surface step MoF₅* + SiH₃* → MoF₄* + SiH₃F* on the silicon-terminated (112) face of tetragonal MoSi₂ by optB88-vdW//rev-vdW-DF2 (remark: the same calculation in rev-vdW-DF2 missed its lab check; no saddle, as the path falls straight to the products; further bonds break past the saddle) -> ΔE_max of the proposed path vs. separately adsorbed reactants 0.62 eV